Calculations on Ce-substituted rutile TiO2 (2 Ce_Ti per 8-f.u. cell) (one quasi-random cell, stress-free, space group P1, the ideal rutile cell's axes a ≤ b, single domain at 0 K and fixed strain) with DFT-PBEsol (remark: the same calculation in r2SCAN+rVV10 missed its lab check; the rutile cell is partly reconstructed; the cell is polar, so this may be a frozen ferroelectric's response; undoped rutile TiO2 comes out much too soft) yield a permittivity between fields of ±1 MV/cm (along a) of 71.4, a polarization induced by 1 MV/cm (along a, in the stiffer sense) of 6.02 μC/cm², an energy density stored at 1 MV/cm (along a, in the stiffer sense) of 2.97 J/cm³, a polarization induced by 1 MV/cm (along a, in the softer sense) of 6.44 μC/cm² and an energy density stored at 1 MV/cm (along a, in the softer sense) of 3.25 J/cm³. Calculations on the gas-phase dissociative electron attachment e⁻ + ReMe4 → ReMe3⁻ + CH3 with CCSD(T)//ωB97X-D3(BJ) (remark: not checked against measurements) yield a thermochemical threshold energy at 0 K of 1.93 eV. Calculations on the dissociative attachment process e + Nb(O)H → H⁻ + NbO in the gas phase with CCSD(T)//ωB97X-D3(BJ) (remark: not checked against measurements; some of this molecule's thresholds have a large triples correction) yield a thermochemical threshold energy at 0 K of 1.98 eV. With LAK on r2SCAN geometries, we obtain for an H atom (neighbours Zn at 1.64 Å (which has 3 O); nearest O at 2.53 and 2.71 Å) with the most spin in its sphere at an O vacancy holding two H (charge +1; as two H on metals; the missing O was bonded to 2 Ga and 2 Zn; nearest metals Ga at 1.8 Å, Zn at 2.1 Å, Ga at 2.7 Å, Zn at 3.0 Å and Zn at 3.6 Å) in low-density non-crystalline InGaZnO4 (mass density 5.24 g/cm³) (remark: a learned potential made the glass; the structure isn't a minimum in HSE06; this form is never the stable one in HSE06) an isotropic ¹H hyperfine coupling of 788 MHz, a principal ¹H hyperfine value (smallest in size) of 786 MHz, a principal ¹H hyperfine value (middle in size) of 788 MHz and a principal ¹H hyperfine value (largest in size) of 791 MHz. With LAK, we obtain for Ca5Pt3 (space group #140) (r2SCAN structure) a product ρλ of resistivity and mean free path (constant mean free path, along a) of 39.4 ×10⁻¹⁶ Ω m², a product ρλ of resistivity and mean free path (constant mean free path, along c) of 27.0 ×10⁻¹⁶ Ω m² and a product ρλ of resistivity and mean free path (constant mean free path, from the conductivity's mean over directions) of 34.2 ×10⁻¹⁶ Ω m². Calculations on the aqueous conversion of [Fe(C6H4O2)2(H2O)2]⁻ (distorted octahedral, sextet, ligand bound by 4 phenolic O) to [Fe(C6H4O2)(C6H5O2)(OH)(H2O)]⁻ (square pyramidal, sextet, ligand bound by 3 phenolic O, protonated at phenolic O) (balanced by liquid water; ligand, in any protonation state: catecholate) with r2SCAN-D4/SMD//B3LYP-D4 with no outer waters (remark: not checked against measurements) yield a standard Gibbs energy change at 25 °C of 19.5 kJ/mol. With rev-vdW-DF2, we obtain for NO adsorbate on Al3Ta(110), Al-terminated a zero-point energy change on adsorption of 0.05 eV, a work function change on adsorption (one adsorbate per 1.4 nm²) of 0.34 eV and a highest harmonic wavenumber of the adsorbate of 820 cm-1. With r2SCAN+rVV10 with HSE06 band edges, we obtain for interstitial W in monoclinic As2Se3 (space group P21/c) (with the pure elements as reservoirs) (remark: a lower state may be missing; not checked against measurements) a formation energy with Fermi level in mid gap of 1.77 eV and a most stable charge with Fermi level in mid gap of 0.00 e. Calculations on the reaction FeI(CO)4(g) → Fe(CO)4(g) + I(g) with r2SCAN-D4//ωB97X-D3(BJ) (remark: not checked against measurements; a ground state's spin is unsure) yield a bond dissociation energy at 0 K of 2.19 eV. Calculations on the reaction CH3N(CH3)CH2C(CH3)(O)O* → CH3N(CH3)CHC(CH3)(O)O* + H* on Cu(111) with RPBE//rev-vdW-DF2 (remark: not checked against measurements) yield a reaction energy (each species adsorbed separately) of 0.57 eV. With hybrid DFT (HSE06), we obtain for the N-As pair (N_O–As_Si) in α-quartz SiO2 (charge +1, spin 1/2, about C1 symmetry, nucleus: As with 3 O at 1.68 Å and 1 N at 1.76 Å, part of the defect, 1.76 Å from the atom with the most spin) (remark: the isotropic part lacks core polarization; in a test radical the isotropic part was over 25% off the all-electron value) a principal ⁷⁵As hyperfine value (smallest in size) of -116 MHz, a principal ⁷⁵As hyperfine value (middle in size) of -122 MHz and a principal ⁷⁵As hyperfine value (largest in size) of -130 MHz. With optB88-vdW//rev-vdW-DF2, we obtain for the reaction Ru(dmbd)(CO)3* + O* → Ru(CH3C(CH)C(CH2)CH3)(CO)3* + OH* on Ru(10-15) (dmbd: 2,3-dimethylbutadiene) (remark: the same calculation in rev-vdW-DF2 missed its lab check; only an estimate, as no saddle converged) an activation barrier from the separately adsorbed reactants of 1.53 eV.